DFT results

Within r2SCAN with HSE06 band edges, a F self-interstitial (F_i) in Ag2 F1 O3 P1 (C2/c) (remark: further charges may be stable) is found to have a N_unpaired (q = 0) of 1 and a N_unpaired (q = -1) of 0.00.
Within DD-RSH-CAM, an interstitial H atom (H_i) in La4 O12 Zr3 (P1) is found to have a (+1/-1) charge transition level above the VBM of 4.38 eV and a (+1/-1) charge transition level below the CBM of 2.19 eV.